HSE06 predicts that a substitutional tellurium impurity at the chlorine site (Te(Cl)) (site 1 of 3) in WCl₄ (C2/m, no. 12) (1/24 substitution) has a computed HOMO-LUMO energy gap ΔEHL of 0.943 eV, a net spin magnetic moment per cell of 1 μ_B and a maximum site-projected spin moment of 0.326 μ_B.
LDA predicts that a substitutional iodine impurity at the tellurium site (I(Te)) in Ni₂Y₅Te (Fmmm, no. 69) (1/4 substitution) (remark: doubtful: it includes the strain energy of another functional's geometry) has an energy of substitution of 0.77 eV.
WC predicts that a substitutional phosphorus impurity at the selenium site (P(Se)) in AuTlSe (C2/m, no. 12) (1/12 substitution) has a mean density of states in a window of roughly ±0.4 eV centred on EF of 0.186 states/eV per atom.
PBEsol predicts that Cd₄MgSe₂Te₃ (R3m, no. 160) has a minimum optical phonon frequency ω_min at the Γ point (imaginary modes negative) of 21.16 cm⁻¹.